First-principles data

- tetragonal Pt2AuZn [P4/mmm]: DFT (r2SCAN) reflectance (450 nm) 55 %, reflectance (550 nm) 60 %, reflectance (633 nm) 57 %, reflectance (650 nm) 57 %
- hexagonal Y3RuAl3Si2 [P-62m]: DFT (r2SCAN) reflectance (450 nm) 51 %, reflectance (550 nm) 46 %, reflectance (633 nm) 47 %, reflectance (650 nm) 48 %